First-principles data

Fe₂Co₃Ga (P3̄m1) was studied in PBEsol, where its lattice constant a equals 3.973 Å, its lattice constant c equals 9.754 Å, its density equals 8.922 g/cm³, its mean distance to the nearest neighbour equals 2.414 Å, its shortest distance from Co to its first shell of neighbours equals 2.399 Å and its longest distance from Co to its first shell of neighbours equals 2.810 Å.

V₁₂Cr₂SiGe (Fm3̄) was studied in PET-OMat-S (machine-learned potential) (remark: without LO-TO splitting), where its highest zone-center phonon frequency equals 348 cm-1.